Calculated properties

- La5YIn6 (C2/m), neutral La vacancy (site 1 of 3), 24-atom cell, from the pure elements: DFT-LDA (remark: doubtful: it includes the strain energy of another functional's geometry) E_form 2.42 eV
- cubic caesium potassium antimonide (Fm-3m, #225): GLLB-SC calculated lowest direct bandgap 2.928 eV [experiment: band gap = 1.0 eV (cubic, p-type photocathode)]
- tetragonal Ta7Mo (P4/mmm, #123), tungsten dopant on a molybdenum site (W_Mo), substituted fraction x = 1/4: r2SCAN meta-GGA lattice parameter a 4.639 Å, lattice parameter c 6.579 Å, average distance from the dopant site to its 8 nearest neighbors 2.830 Å, relative variation of the volume per atom 0.038 %
- trigonal IrSF (P3m1, #156), freestanding sheet, 1-layer: r2SCAN+D3(BJ) (remark: doubtful) valence band maximum below the vacuum level 5.97 eV
- tetragonal ordered In0.75Ga0.25P (P-4m2, #115), neutral vacancy on the indium sublattice (V_In) (site 1 of 2), calculated in a cell of 32 atoms: r2SCAN meta-GGA mean radial displacement of the defect's first coordination shell (positive outward) -0.149 Å, largest atomic shift in the host crystal 0.194 Å
- (110) cubic TaMn2Ge surface (Fm-3m, #225), d_slab = 10.4 Å: HSE06 hybrid DFT near-Fermi-level density of states (DOS, window half-width ≈ 0.2 eV) 0.281 states/eV per atom, electron spin polarization in an energy window around EF -19.26 %, largest local magnetic moment (spin contribution) 4.015 μB
- monoclinic Na2BiSbO4 (C2, #5), chlorine dopant on an oxygen site (Cl_O) (3-fold site), substituted fraction x = 1/16: DFT-LDA (remark: doubtful: it includes the strain energy of another functional's geometry) ΔE_sub 2.09 eV
- L10 MnPd (P4/mmm, #123), magnesium dopant on a manganese site (Mg_Mn), substituted fraction x = 1/16: DFT (PBEsol) near-Fermi-level density of states (DOS, window half-width ≈ 0.4 eV) 0.503 states/eV per atom, electron spin polarization in an energy window around EF 0.85 %, total spin magnetic moment of the cell 4.306 μB, largest local magnetic moment (spin contribution) 3.752 μB
- CrNbCN (R3m): PET-OMat-S (machine-learned potential) elastic stiffness coefficient c44 29.52 GPa, VRH Poisson's ratio 0.373, longitudinal acoustic velocity (polycrystalline average) 7.078 km s⁻¹, polycrystalline transverse sound velocity 3.188 km s⁻¹, θD^el 494.5 K
- orthorhombic Mg2Rh3Si (Cmmm, #65), neutral vacancy on the magnesium sublattice (V_Mg) (next to 6 Mg and 8 Rh), calculated in a cell of 36 atoms: r2SCAN meta-GGA near-Fermi-level density of states (DOS, window half-width ≈ 0.4 eV) 0.289 states/eV per atom
- Sc3Pd12In (P4/mmm), Zn substituting for Pd (site 4 of 5), 8.33% Zn: r2SCAN meta-GGA near-Fermi-level density of states (DOS, window half-width ≈ 0.4 eV) 0.362 states/eV per atom
- (010) monoclinic ordered CdS0.2Te0.8 surface (Cm, #8), d_slab = 4.5 Å: r2SCAN meta-GGA valence band maximum below the vacuum level 5.74 eV
- monoclinic Ca4Ag4Bi3Sb (Pm, #6): r2SCAN+D3(BJ)-ATM enthalpy of formation -0.69 eV per atom
- (010) monoclinic BiIn3Se6 surface (P2_1/m, #11), d_slab = 6.2 Å: r2SCAN meta-GGA electron affinity (EA) 4.71 eV
- LaSc2Al3, (110)-oriented slab, ca. 12 Å thick, in the ordered crystal's own setting: DFT (PBEsol) calculated E_gap 0.00 eV
- tetragonal SrIn8 (I4/mmm, #139), neutral antisite strontium on the indium sublattice (Sr_In) (next to 11 In and 1 Sr), In-rich environment, 27 atoms per supercell: PET-OMat-S (machine-learned potential) E_form 0.59 eV
- tetragonal La4AgAl (P4/mmm, #123): DFT-LDA (remark: doubtful: it includes the strain energy of another functional's geometry) enthalpy of formation -0.16 eV per atom
- SbAuF6 (P-1), Cl substituting for F (site 2 of 3), 1 in 24: HSE03 (remark: doubtful: the cell isn't fully relaxed) calculated largest Eg near the Fermi energy 3.105 eV, calculated occupied-unoccupied gap 3.105 eV
- monoclinic Sb4As2S3 (C2/m, #12): SevenNet-l3i5 (machine-learned potential) (remark: doubtful: it relaxed to a cell whose proportions differ from the given one's by over 8%) atomic volume 28.3 Å³/atom
- monoclinic germanium(IV) selenide (C2/m, #12), iodine dopant on a selenium site (I_Se), substituted fraction x = 1/24: HSE06+D3(BJ) calculated largest Eg near the Fermi energy 1.074 eV, calculated occupied-unoccupied gap 0.090 eV, total spin magnetic moment of the cell 1 μB, largest local magnetic moment (spin contribution) 0.106 μB [experiment: undoped GeSe2 (amorphous, glass): optical gap = 2.24 eV (approximate)]
- rhombohedral Sc8P3Te3S (R-3m, #166), neutral phosphorus self-interstitial (P_i), calculated in a cell of 30 atoms: HSE12 near-Fermi-level density of states (DOS, window half-width ≈ 0.4 eV) 0.333 states/eV per atom
- tetragonal Hf2Ge (I4/mcm, #140), gold dopant on a germanium site (Au_Ge), substituted fraction x = 1/8: PET-OMat-S (machine-learned potential) ΔE_sub 1.15 eV
- triclinic KIBr6 (P-1, #2), neutral interstitial hydrogen (H_i), calculated in a cell of 24 atoms: r2SCAN meta-GGA largest atomic shift in the host crystal 0.932 Å
- triclinic CuBiO2 (P-1, #2), zinc dopant on a copper site (Zn_Cu) (site 2 of 2), substituted fraction x = 1/6: GAM (remark: doubtful: it includes the strain energy of another functional's geometry) ΔE_sub 0.49 eV
- La3GeS2 (Immm), (001) surface, 6.3 Å film: PET-OMat-S (machine-learned potential) surface formation energy 0.78 J m-2
- monoclinic CuAlSTe (Cc, #9), chlorine dopant on a tellurium site (Cl_Te), substituted fraction x = 1/8: HSE06 hybrid DFT calculated largest Eg near the Fermi energy 1.863 eV, calculated occupied-unoccupied gap 0.000 eV
- (001) orthorhombic NbNi4 surface (Imma, #74), d_slab = 6.1 Å: HSE12 near-Fermi-level density of states (DOS, window half-width ≈ 0.2 eV) 0.587 states/eV per atom
- orthorhombic Ca4CoNi3O4 (Fmmm, #69): MACE-MPA-0 (machine-learned potential) polycrystalline transverse sound velocity 3.068 km s⁻¹, θD^el 404.4 K
- monoclinic Cu2InSeS2 (Cc, #9), arsenic dopant on a selenium site (As_Se), substituted fraction x = 1/6: BEEF-vdW (remark: doubtful: it includes the strain energy of another functional's geometry) ΔE_sub 0.99 eV
- orthorhombic RhNi4CuAl6 (Amm2, #38), neutral antisite nickel on the aluminum sublattice (Ni_Al) (next to 6 Al, 6 Ni and 2 Rh), 24-atom supercell, elemental reference states: BEEF-vdW (remark: doubtful: it includes the strain energy of another functional's geometry) E_form 1.08 eV
- Cu2Ni5 (C2/m): r2SCAN meta-GGA atomic volume 10.8 Å³/atom
- cubic TiIrZn2 (F-43m, #216), niobium dopant on a titanium site (Nb_Ti), substituted fraction x = 1/8: HISS near-Fermi-level density of states (DOS, window half-width ≈ 0.4 eV) 0.495 states/eV per atom